Computed values

Formula  Case  Theory  Remark  W 4f7/2 core-level binding energy (CLBE, Fermi-level reference, aligned to one measured peak) [eV]  W 4f7/2 core-level shift with respect to the substrate line [eV]
pristine tungsten (110) substrate  surface W atom (bonded to 10 W, and to P of the adsorbate; 0.1 Å above the adsorbate-free surface's top heavy atom) beside intact adsorbed PH3, coverage 0.88 × 10¹⁴ cm⁻²  RPBE ΔSCF on r2SCAN+rVV10 geometries  its lab check passed, but had no case like this; at best metastable, as a reacted form is lower  31.01  -0.38